{"compound": "AsO8Sc2V", "space_group": "I-4m2, tetragonal", "system": "T = 300 K", "method": "r²SCAN", "phonon frequency below which 50% of the heat is carried for a grain size of 100 nm [cm-1]": 123, "phonon frequency below which 90% of the heat is carried for a grain size of 100 nm [cm-1]": 297}
{"compound": "LuV2O6", "space_group": "P-1", "system": "at 300 K", "method": "r²SCAN+U", "phonon frequency below which 50% of the heat is carried for a grain size of 100 nm [cm-1]": 69, "phonon frequency below which 90% of the heat is carried for a grain size of 100 nm [cm-1]": 338}
{"compound": "BKO8S2", "space_group": "P4/ncc, tetragonal", "system": "T = 300 K", "method": "r²SCAN", "phonon frequency below which 50% of the heat is carried for a grain size of 100 nm [cm-1]": 69, "phonon frequency below which 90% of the heat is carried for a grain size of 100 nm [cm-1]": 577}
{"compound": "barium gallate", "space_group": "P63, hexagonal", "system": "T = 300 K", "method": "r²SCAN", "phonon frequency below which 50% of the heat is carried for a grain size of 100 nm [cm-1]": 36, "phonon frequency below which 90% of the heat is carried for a grain size of 100 nm [cm-1]": 210}